Simulation summary

| crystal | space group | theory | result | experimental value |
|---|---|---|---|---|
| cubic KPN₂ | Fd3̄m | rVV10 | Poisson's ratio (Hill) 0.245; longitudinal wave velocity of the polycrystalline aggregate 9.916 km s⁻¹; polycrystalline transverse sound velocity 5.760 km s⁻¹; θ$_{D}$ from the mean sound velocity 807.2 K | - |
| Ga$_{2}$CaSr | Amm2, #38 | PBEsol | Poisson's ratio (Hill) 0.233; longitudinal wave velocity of the polycrystalline aggregate 3.930 km s⁻¹; polycrystalline transverse sound velocity 2.319 km s⁻¹; θ$_{D}$ from the mean sound velocity 254.3 K | - |
| CdHe$_{2}$SnF$_{6}$ | Fm-3m, #225 | HSE06 | Poisson's ratio (Hill) 0.347 | - |
| Ba2TiSnS6 | Fm-3m | LDA | Poisson's ratio (Hill) 0.292; longitudinal wave velocity of the polycrystalline aggregate 5.203 km s⁻¹; polycrystalline transverse sound velocity 2.818 km s⁻¹; θ$_{D}$ from the mean sound velocity 331.1 K | - |
| Cu$_{4}$ScLi | F-43m, #216 | PBEsol | Poisson's ratio (Hill) 0.332; longitudinal wave velocity of the polycrystalline aggregate 5.100 km s⁻¹; polycrystalline transverse sound velocity 2.559 km s⁻¹; θ$_{D}$ from the mean sound velocity 358.0 K | - |
| AgPd$_{4}$Sr | F-43m, #216 | PBEsol | Poisson's ratio (Hill) 0.347; longitudinal wave velocity of the polycrystalline aggregate 4.259 km s⁻¹; polycrystalline transverse sound velocity 2.061 km s⁻¹; θ$_{D}$ from the mean sound velocity 263.8 K | - |
| CsKSe | F-43m | PBEsol | Poisson's ratio (Hill) 0.349; longitudinal wave velocity of the polycrystalline aggregate 2.617 km s⁻¹; polycrystalline transverse sound velocity 1.262 km s⁻¹; θ$_{D}$ from the mean sound velocity 120.8 K | - |
| cubic dicalcium stannide | Fm-3m, #225 | r2SCAN | Poisson's ratio (Hill) 0.217; longitudinal wave velocity of the polycrystalline aggregate 4.568 km s⁻¹; polycrystalline transverse sound velocity 2.747 km s⁻¹; θ$_{D}$ from the mean sound velocity 274.2 K | - |
| PtIrNiMn | Pmmm, #47 | PBEsol | Poisson's ratio (Hill) 0.281; longitudinal wave velocity of the polycrystalline aggregate 5.245 km s⁻¹; polycrystalline transverse sound velocity 2.896 km s⁻¹; θ$_{D}$ from the mean sound velocity 409.5 K | - |
| GaY$_{2}$La | Pmm2, #25 | PBEsol | Poisson's ratio (Hill) 0.339; longitudinal wave velocity of the polycrystalline aggregate 3.188 km s⁻¹; polycrystalline transverse sound velocity 1.575 km s⁻¹; θ$_{D}$ from the mean sound velocity 174.6 K | - |
| La3AlO | Pm-3m | PBEsol | Poisson's ratio (Hill) 0.265; longitudinal wave velocity of the polycrystalline aggregate 4.549 km s⁻¹; polycrystalline transverse sound velocity 2.574 km s⁻¹; θ$_{D}$ from the mean sound velocity 293.1 K | - |
| ScMg$_{4}$Sr | F-43m, #216 | HSE06 | Poisson's ratio (Hill) 0.255; longitudinal wave velocity of the polycrystalline aggregate 5.186 km s⁻¹; polycrystalline transverse sound velocity 2.972 km s⁻¹; θ$_{D}$ from the mean sound velocity 327.5 K | - |
| NbTiSi2 | Amm2 | PBEsol | Poisson's ratio (Hill) 0.265; longitudinal wave velocity of the polycrystalline aggregate 7.476 km s⁻¹; polycrystalline transverse sound velocity 4.227 km s⁻¹; θ$_{D}$ from the mean sound velocity 570.1 K | - |
| Mo$_{5}$Ta$_{3}$ | Im-3m, #229 | r2SCAN | Poisson's ratio (Hill) 0.328; longitudinal wave velocity of the polycrystalline aggregate 5.420 km s⁻¹; polycrystalline transverse sound velocity 2.744 km s⁻¹; θ$_{D}$ from the mean sound velocity 360.1 K | - |
| rocksalt rubidium chloride | - | r2SCAN | Poisson's ratio (Hill) 0.288; longitudinal wave velocity of the polycrystalline aggregate 3.181 km s⁻¹; polycrystalline transverse sound velocity 1.736 km s⁻¹; θ$_{D}$ from the mean sound velocity 174.4 K | Poisson's ratio 0.297 (rock salt, 295 K, Hill average from single-crystal stiffnesses, ultrasonic pulse), longitudinal speed of sound 3.056 km/s (rock salt, 295 K, Hill average from single-crystal stiffnesses, ultrasonic pulse), transverse speed of sound 1.658 km/s (rock salt, 298 K, Hill average of single-crystal elastic constants, ultrasonic pulse), Debye temperature 165 K |
| rocksalt lanthanum monophosphide | Fm-3m, #225 | PBEsol | Poisson's ratio (Hill) 0.252; longitudinal wave velocity of the polycrystalline aggregate 5.148 km s⁻¹; polycrystalline transverse sound velocity 2.964 km s⁻¹; θ$_{D}$ from the mean sound velocity 328.0 K | - |